DFT results

Calculations on non-crystalline As–Te–Se (5 at.% As, 80 at.% Te and 15 at.% Se) with r2SCAN+rVV10 (remark: a learned potential made the glass) yield a harmonic heat capacity (100 K) of 0.178 J/(g K), a harmonic heat capacity (150 K) of 0.195 J/(g K), a harmonic heat capacity (200 K) of 0.202 J/(g K), a harmonic heat capacity (250 K) of 0.205 J/(g K), a harmonic heat capacity (300 K) of 0.207 J/(g K) and a harmonic heat capacity (400 K) of 0.209 J/(g K).